## InGaPAs in Pmm2, (001) biaxial strain, ε = -0.75%
GGA-PBE results
cell parameter a: 4.080 Å
lattice constant b: 4.107 Å
lattice parameter c: 5.921 Å
ρ: 4.860 g/cm3
average nearest-neighbor distance: 2.478 Å
shortest In–neighbor distance in the first coordination shell: 2.567 Å

## RuNiGe2 in P21, (010) biaxial strain, ε = -2.4%
GGA-PBEsol results
cell parameter a: 4.583 Å
lattice constant b: 4.910 Å
lattice parameter c: 4.622 Å
ρ: 9.741 g/cm3
average nearest-neighbor distance: 2.393 Å
shortest Ru–neighbor distance in the first coordination shell: 2.405 Å